tetragonal tantalum boride (Ta3B2) [P4/mbm, #127] was studied in r2SCAN+rVV10, where its magnetic moment equals 0.00 μB/atom. Within DFT (r2SCAN), D03 Ta3W is found to have a magnetic moment of 0.00 μB/atom. Within r2SCAN+rVV10, orthorhombic TlIBr [Pnna, #52] is found to have a magnetic moment of 0.00 μB/atom. cubic plutonium thallium carbide (Pu6Tl2C) [Fm-3m, #225] was studied in DFT (r2SCAN), where its magnetic moment equals 3.81 μB/atom. cubic yttrium aluminum oxide (Y6Al2O) [Fm-3m, #225] was studied in DFT (r2SCAN), where its magnetic moment equals 0.00 μB/atom. Within DFT (r2SCAN), monoclinic SrLaMgTaO6 [P21, #4] is found to have a magnetic moment of 0.00 μB/atom. Within DFT (r2SCAN), monoclinic Y2OS2 [P21/c, #14] is found to have a magnetic moment of 0.00 μB/atom. Within rev-vdW-DF2, tetragonal praseodymium neodymium telluride (PrNdTe) [I4/mmm, #139] (remark: 4f moments left out) is found to have a magnetic moment of 0.00 μB/atom. monoclinic scandium zirconium cobalt silicide (ScZrCoSi2) [C2/m, #12] was studied in DFT (r2SCAN) (remark: the magnetic order is undecided), where its magnetic moment equals 0.10 μB/atom. Within r2SCAN+rVV10, wurtzite InP is found to have a magnetic moment of 0.00 μB/atom. Within hybrid DFT (HSE06), Y2Sc2Tl2O [I4/mmm] is found to have a magnetic moment of 0.00 μB/atom. Within hybrid DFT (HSE06), cubic Ge3P4 [P-43m, #215] is found to have a magnetic moment of 0.00 μB/atom. Within DFT (r2SCAN), monoclinic Rb5Sb2As2 [C2/m, #12] is found to have a magnetic moment of 0.00 μB/atom. Within r2SCAN+rVV10, beta-Zr2O(PO4)2 is found to have a magnetic moment of 0.00 μB/atom. Within DFT (r2SCAN), monoclinic lithium samarium molybdenum oxide (LiSmMo2O8) [P2/c, #13] (remark: 4f moments left out) is found to have a magnetic moment of 0.00 μB/atom. antifluorite Li2S was studied in r2SCAN+rVV10, where its magnetic moment equals 0.00 μB/atom.